Calculations on Ni3S4 (space group C2/m) (on the lattice of Ni3Se4) with DFT (r2SCAN) yield a mean distance to the nearest neighbour of 2.334 Å and a mean distance from the S site to its first shell of neighbours of 2.419 Å.

With DFT (r2SCAN), we obtain for In3Ba2SrAsSb2 (space group Amm2) (on the lattice of Na3Ba2SrAsSb2) a mean distance to the nearest neighbour of 3.075 Å and a mean distance from the In site to its 12 nearest neighbours of 3.582 Å.

With DFT (r2SCAN), we obtain for Ti2TaMoGe2 (space group Pmc21) (on the lattice of Hf2TaMoGe2) a mean distance to the nearest neighbour of 2.651 Å and a mean distance from the Ti site to its first shell of neighbours of 2.890 Å.

With DFT (r2SCAN), we obtain for Hf5Au3 (space group P4/mmm) (+1.5% shear strain between [110] and [001]) a mean distance to the nearest neighbour of 2.915 Å, a shortest distance from Hf to its first shell of neighbours of 2.894 Å and a longest distance from Hf to its first shell of neighbours of 3.232 Å.